DFT results

optB86b-vdW gives CaCs2ISb (P4/nmm, tetragonal) (remark: the crystal is unstable) an energy to give off solid I of 3.06 eV per I atom.
r²SCAN predicts that MgSnP2 (I-42d) has a formation energy of -0.41 eV per atom.
r2SCAN+rVV10 gives CdInGaS4 (R3m) a bulk modulus of 41 GPa.
r²SCAN gives AlC2Mo2Ti (P6_3/mmc, hexagonal) a formation energy of -0.52 eV per atom.
HSE06 gives Co2LiO4 (I4_1/amd, tetragonal) a theoretical least direct gap of 2.39 eV and a density of 5.01 g/cm³.
r2SCAN+U predicts that Li4V3O8 (P1) has a largest atomic moment of 0.75 μB, a magnetisation of 0.09 T and a lead of parallel spins over the best other order of -18 meV per magnetic atom.
GGA-PBE gives C2HoNi (Amm2, orthorhombic) a density of 8.53 g/cm³, an energy above competing phases of -33 meV/atom and a states at Fermi level of 0.29 per eV per atom.
r2SCAN+U gives Li2V2O5(SO4) (Cc) a magnetic moment of 0.00 μB per atom.
r²SCAN gives RuPb2H6 (Fm-3m) a formation energy of 0.09 eV per atom.
GGA-PBE predicts that Ag2BaEuMg2 (Pmn2_1, orthorhombic) has a volume of 28.8 Å³ per atom.
r²SCAN gives Gd5O16Rb17 (P2_1/m, monoclinic) (remark: the magnetic order is undecided) a magnetic moment of 0.00 μB per atom.
r²SCAN predicts that Ba3Fe2O9Ti (P6_3mc, hexagonal) has a theoretical band gap of 1.14 eV.